DFT results

| formula | space group | method | result |
|---|---|---|---|
| NaGdCl4 | P-1 | r2SCAN+rVV10 | rigidity modulus 13.5 GPa; E-modulus 34.3 GPa; Poisson's ratio σ 0.27; calculated density 3.59 g/cm^3; bulk modulus −V(∂P/∂V) 24.0 GPa; universal elastic anisotropy index 0.76 |
| Na2TmReN4 | Pmn21 | r2SCAN | m*h,∥c 3.8 mₑ; effective mass of holes in the a direction 4.0 mₑ; b-axis hole mass mh,b 12 mₑ |